DFT results

the reaction CH3I* → CH3* + I* on Ru(0001) | optB88-vdW//rev-vdW-DF2 (remark: not checked against measurements) | reaction energy with each species adsorbed separately: -1.84 eV
Rh(111) with 1.0×10¹⁴ Br/cm² on its terrace, etch step *RhBr2 + *Br → RhBr3(g) (the Rh is an adatom, and takes Br from the terrace), 0.99 nm² cell | r²SCAN+rVV10 (remark: not checked against measurements; r2SCAN+rVV10's magnetism here may be an artefact; the product is barely a minimum) | energy of reaction to the adsorbed products, desorption energy not included: 0.36 eV
*IrI3 → *IrI2 + *I over Ir(111) | rev-vdW-DF2 (remark: this method puts whole depositions too far uphill) | reaction energy with each species adsorbed separately: -0.06 eV
the reaction Ta(NH3)F3* → Ta(NH3)F2* + F* on N-terminated ε-TaN(10-11) | rev-vdW-DF2 (remark: this method puts whole depositions too far uphill) | reaction energy with each species adsorbed separately: -0.69 eV